{"compound": "tetragonal BaMgPF", "space_group": "P4/nmm", "method": "r²SCAN+rVV10", "G_VRH [GPa]": 33.03, "aggregate Young's modulus Y (VRH) [GPa]": 82.41, "elastic modulus C11 [GPa]": 116.5, "elastic modulus C12 [GPa]": 19.28, "elastic modulus C13 [GPa]": 37.75}
{"compound": "LuRu2BP", "space_group": "Cmcm", "method": "PBEsol", "formation energy per atom [eV per atom]": -0.7}